DFT results

Ir (iridium) (space group Fm-3m), unsupported (110) film with a thickness of 0.68 nm, made, 5 atomic planes, ordered array of 9.5 N adatoms per nm² on the upper surface, at 300 K, current flow in the [1-10] direction by PBEsol + non-self-consistent spin-orbit coupling on rescaled r²SCAN geometries (remark: not checked against measurements) -> ballistic conductance per width (Fermi level shifted by -0.2 eV) 11.0 G₀/nm, ballistic conductance per width (Fermi level shifted by -0.1 eV) 11.5 G₀/nm, ballistic conductance per width (Fermi level shifted by +0.1 eV) 11.3 G₀/nm, ballistic conductance per width (Fermi level shifted by +0.2 eV) 11.1 G₀/nm
HCOOH* + F* → HCOO* + HF* on Ru(0001) by harmonic transition-state theory on r²SCAN+rVV10//rev-vdW-DF2 (remark: the same calculation in rev-vdW-DF2 missed its lab check on barriers) -> log10 of the backward rate constant in s⁻¹ (300 °C, per site at unit coverages) 9.7
P21/c ZrO2 co-doped with 12.5% Gd and 6.25% Ti on the cation sublattice, charge-compensated by vacancies on 3.12% of O sites, cell and ions relaxed to zero stress, single Zr26Gd4Ti2O62 SQS cell by DFT-LDA (remark: not checked against measurements; the polar phase is strongly distorted) -> energy relative to the polar Pca21 phase -4.6 meV per formula unit
V_O near the SiO2/Si(001) interface, model 3, layer: amorphous SiO2, distance from interface 1: 5.6 Å, bonded atoms: 2 Si by HISS (remark: one site in one model; not converged with the cell's size; the same calculation in HSE06 missed its lab check) -> effective correlation energy U (charge +1) -1.54 eV
(110) facet of MgF2, reaction Mg* + 2 F* + SiCl4(g) → Mg vacancy + MgFCl(g) + SiFCl3(g) at a top Mg atom (originally bonded to 5 F), surface area of 1.58 nm² per cell by rev-vdW-DF2//r²SCAN+rVV10 (remark: r2SCAN+rVV10 missed its lab check on which materials etch) -> overall reaction energy per atom removed 4.80 eV
Zr-doped anatase TiO2 (1 Zr replacing Ti per 16 f.u.), stress-free, space group P-4m2, the ideal anatase cell's axes a ≤ b, single domain at 0 K and fixed strain by DFT-LDA (remark: the same calculation in r2SCAN+rVV10 missed its lab check) -> mean static permittivity 46.7, static permittivity along a 56.8, static permittivity along b 56.8, static permittivity along c 26.3
gas-phase dissociative ionization e⁻ + SnMe3(SiMe3) → SnMe3 + SiMe3⁺ + 2 e⁻ by ωB97M-V//ωB97X-D3(BJ) (remark: not checked against measurements) -> thermochemical threshold energy at 0 K 9.03 eV
the intrinsic stacking fault on (111) in a random fcc Cu0.833Al0.167 alloy, without segregation by r2SCAN meta-GGA (remark: rough) -> expansion normal to the fault 0.00 Å
the reaction cyclo[CH(Si)CHCHCHCH]* → (Cp)* + Si* on Si-terminated ZrSi2(021) (axes c < a < b) by rev-vdW-DF2 (remark: this method missed its lab check; the saddle has no imaginary mode on a rigid slab) -> activation barrier from the adsorbed reactant 0.29 eV
InGaZnO4 (indium gallium zinc oxide) (space group P2/m), v_Zn–Si_Ga pair, Ga and Zn arranged in rows, defect charge 0, total spin 1/2, approximate point group C1 by HSE06 hybrid DFT (remark: this charge is never the stable one) -> net spin on all the Ga atoms -0.01 electrons, net spin on all the In atoms 0.00 electrons, net spin on all the O atoms 1.01 electrons, net spin on all the Si atoms 0.00 electrons, net spin on all the Zn atoms 0.01 electrons
thermal ALD of RhSi on Si-terminated MnP-type RhSi(011) (axes b < a < c) from Rh(Me-amd)(CO)2, then Si3H8, doses: 10 Pa for 2 s then 100 Pa for 10 s, with 5 s purges, Me-amd: N,N'-dimethylacetamidinate by a mean-field microkinetic model on r²SCAN+rVV10//rev-vdW-DF2 (worse than guessing on published processes) (remark: this model missed its lab check; growth from the precursor alone may be false; the precursor already loosens a ligand as it lands; the model has no sink for the precursor's carbon, so any that stays limits growth; no growth of RhSi, with solid C favoured; that may be false, as this functional puts deposition too far uphill) -> net Rh growth per cycle (100 °C) 0.00 atoms/nm², net Si growth per cycle (100 °C) 0.00 atoms/nm²
a-InGaZnO (In:Ga:Zn = 5:1:3), O atom (bonded to 2 In and 2 Zn; 3.47 Å from the defect) at an O vacancy holding one H (charge -1; as H on metal; the missing O was bonded to 2 In, 1 Ga and 1 Zn; nearest metals Ga at 2.0 Å, In at 2.2 Å, In at 2.2 Å, Zn at 2.3 Å and In at 3.4 Å) by LAK on r²SCAN geometries (remark: such values missed their lab check; a learned potential made the glass; it may ionize in a larger cell; metals trap two of the electrons, and in HSE06 such forms are almost never as stable as charge +1) -> quadrupole coupling C_Q of ¹⁷O 2.45 MHz
4H-carborundum, Au_i defect, total magnetic moment 1 μB for q = 0 and 0 μB for q = -1, metastable configuration at q = 0 by r2SCAN meta-GGA (remark: one charge is never the lowest (negative U)) -> mass-weighted displacement ΔQ between the charge states (0/-1) 1.62 amu^½ Å, largest displacement of an atom between the charge states (0/-1) 0.13 Å
gas-phase dissociative ionization e⁻ + Si(CH2Ph)(OMe)3 → Si(OMe)3⁺ + CH2Ph + 2 e⁻ by B2GP-PLYP-D3(BJ)//ωB97X-D3(BJ) (remark: not checked against measurements; spin-contaminated) -> thermochemical threshold energy at 0 K 9.71 eV
the reaction Rh(CO)2* → Rh(CO)* + CO* on Al/Rh-terminated RhAl(110) by harmonic transition-state theory on optB88-vdW//rev-vdW-DF2 (remark: the same calculation in rev-vdW-DF2 missed its lab check on barriers) -> log10 of the forward rate constant in s⁻¹ (200 °C) 6.5, log10 of the forward rate constant in s⁻¹ (300 °C) 7.7, log10 of the forward rate constant in s⁻¹ (400 °C) 8.5, log10 of the backward rate constant in s⁻¹ (300 °C, per site at unit coverages) 9.8
Σ33 (441)[1-10] symmetric tilt grain boundary in fcc Cu by PBEsol + Landauer transport (remark: the same calculation in r2SCAN missed its lab check; a lower structure may exist; may depend on the cell's size) -> specific resistance 0.214 fΩ m², mean electron reflection probability 19.9 %, Landauer conductance per area 0.9326 ×10¹⁵ S/m²
Pd2Mg (space group Pnma), r2SCAN-relaxed structure, b < a < c by r2SCAN meta-GGA -> product ρλ of resistivity and mean free path (constant mean free path, along a) 14.5 ×10⁻¹⁶ Ω m², product ρλ of resistivity and mean free path (constant mean free path, along b) 29.7 ×10⁻¹⁶ Ω m², product ρλ of resistivity and mean free path (constant mean free path, along c) 16.1 ×10⁻¹⁶ Ω m², product ρλ of resistivity and mean free path (constant mean free path, from the conductivity's mean over directions) 18.2 ×10⁻¹⁶ Ω m²
CH3N(CH3)CCH on Al/Ni-terminated NiAl(110) by optB88-vdW//rev-vdW-DF2 (remark: the same calculation in rev-vdW-DF2 missed its lab check) -> adsorption energy (negative if bound) -2.41 eV, formation energy (against CH4(g), NH3(g) and H2(g)) 4.27 eV
single F-for-O substitution in an amorphous oxide with cation composition In:Ga:Zn = 1:3:2, in place of an O atom that had three Ga neighbors at 1.85, 1.87 and 1.89 Å, Fermi level at the bottom of the conduction band, with 1/2 F2 and 1/2 O2 as references by DD-PBE0 (remark: a learned potential made the glass; not checked against measurements; one site in one model; the ion has left its site, so it's more like an interstitial near a neutral vacancy) -> formation energy (charge -1) 0.67 eV
Na-Ga co-doped wurtzite ZnO with 8.33% Na and 8.33% Ga on the cation sites, cell and ions relaxed to zero stress, single Zn40Na4Ga4O48 SQS cell by HSE06 hybrid DFT (remark: not checked against measurements) -> longitudinal sound speed along c at open circuit 6.13 km/s
gas-phase reaction CH3NHCCH → CHCNH + CH3 by r²SCAN+rVV10//PBE0-D3(BJ) -> reaction enthalpy at 298 K 236.1 kJ/mol
wurtzite GaN with 8.33% In on the cation sublattice, (0001) thin film under -3% biaxial strain, one quasirandom Ga44In4N48 supercell, monodomain state by DFT-LDA (remark: not checked against measurements) -> elastic constant C11 396 GPa, elastic constant C12 181 GPa, elastic constant C13 118 GPa, elastic constant C33 456 GPa, elastic constant C44 84 GPa
monoclinic (P21/c) ZrO2 with La on 6.25% of the cation sites, Ga on 6.25% of the cation sites and compensating vacancies on 3.12% of the O sites, stress-free, one quasi-random Zr28La2Ga2O62 cell by GGA-PBEsol (remark: not checked against measurements; the polar phase is strongly distorted) -> energy relative to the polar Pca21 phase -24.5 meV per formula unit
SiO2 on 4H-SiC(0001) and (000-1) (model 2), C atom (bonded to 3 Si at 1.78 to 1.79 Å; 0.0 Å from the defect's centre; 0.8 Å into the 4H-SiC from the interface at the C face (000-1) of 4H-SiC) at a C dangling bond (backed by three Si) (charge -1; 0.8 Å into the 4H-SiC from the interface at the C face (000-1) of 4H-SiC) in a stack by HSE06 hybrid DFT (remark: one small model of the interface) -> intrinsic-atomic-orbital (IAO) charge of C (ground state) -1.19 e
heavily phosphorus-doped Si3Ge (P-4m2, doping concentration 1.9 × 10²⁰ cm⁻³, 1.56% of the Ge sublattice), non-SOC calculation, ordered alloy host at its undoped r2SCAN lattice constants, periodic neutral impurity array by r2SCAN meta-GGA (remark: not checked against measurements) -> energy of the conduction valley at 0.33 of the way from Γ to Z relative to the band edge (undoped host) 0.189 eV, change on doping in the energy of the conduction valley at 0.33 of the way from Γ to Z relative to the band edge 0.009 eV
seventh transition state in the aqueous cleavage of the Si-N bond of Si(NH2)F2-NH2 (a cluster model of silicon nitride) by water (helped by H3PO4), 3 further explicit waters, etchant at 1 mol/L, associative path; at this point: Si-N breaks by ωB97M-V/SMD//B3LYP-D4 -> Si-N Wiberg bond order (bond to the leaving group) 0.08, intrinsic atomic orbital charge on the central Si 1.94 e, intrinsic atomic orbital charge on the leaving N -0.85 e
dissociative (e,2e) ionization of gas-phase Co(SiCl3)(CO) to CO⁺ and neutral Co(SiCl3) by r²SCAN-D4//ωB97X-D3(BJ) (remark: not checked against measurements) -> thermochemical threshold energy at 0 K 15.61 eV
dissociative ionization of gaseous BiI by electron impact to form Bi⁺ + I + 2 e⁻ by B2GP-PLYP-D3(BJ)//ωB97X-D3(BJ) (remark: not checked against measurements; an atom's spin-orbit lowering may be too small) -> thermochemical threshold energy at 0 K 9.40 eV
amorphous In-Ga-Zn oxide (In:Ga:Zn = 1:1:2), In atom (with a share of the trapped electrons; neighbours O at 2.10, 2.21, 2.22 and 2.64 Å; nearest metal Zn at 2.60 Å; 1.75 Å from the defect) at an O vacancy holding one H (charge -1; as H on metal; the missing O was bonded to 2 Ga and 1 Zn; nearest metals In at 1.8 Å, Zn at 2.1 Å, Ga at 2.7 Å, In at 3.0 Å and Ga at 3.1 Å) by LAK ΔSCF on r²SCAN geometries (remark: not checked against measurements; a learned potential made the glass; it may ionize in a larger cell; metals trap two of the electrons, and in HSE06 such forms are almost never as stable as charge +1; without the cell's charged background, about 0.2 eV higher per unit of positive charge) -> core-level In 3d binding-energy shift (relative to its element's mean in the defect-free film) -0.65 eV
a-Al2O3 with an OH site density of 7.2 sites/nm², reaction O-[C3H9Si]* + AlMe3 → O-AlMe2* + [C3H9Si]Me (AlMe3 = trimethylaluminium) at a full inhibitor layer of (dimethylamino)trimethylsilane (bound by SiMe3(NMe2) + H* → SiC3H9* + C2H7N; 2.7 per nm²), less one molecule per cell,, A = 1.11 nm² per cell by optB88-vdW//r²SCAN+rVV10 (remark: not checked against measurements; from a constrained structure, not a true saddle; one patch of a glass that a learned potential made; the slab has a lower form) -> transition-state energy (relative to the separated reactants) 0.24 eV, activation barrier (from the adsorbed state) 2.08 eV
Σ7 (111) twist grain boundary in rock-salt TiN by GGA-PBEsol (remark: not checked against measurements) -> work of separation 4.65 J/m²
α-cristobalite SiO2(101) with a single-silanol density of 4.9 nm⁻², band of the Si-C stretch of CH2 bonded to C and Si (mixed with the skeletal bend at Si bonded to C, two Cl and O; symmetric Si-O stretch of O bonded to two Si; one mode per cell) at the reacting site after the step O-H* + Si(nPr)Cl3 → O-Si(nPr)Cl2* + HCl, in-plane cell area of 1.6 nm² by r²SCAN+rVV10 (remark: the product may have lower forms) -> mean length of the stretching bonds 1.841 Å, Cartesian force constant between the bond's two atoms (along the bond) 15.8 eV/Å², share of the named motion in the band 33 %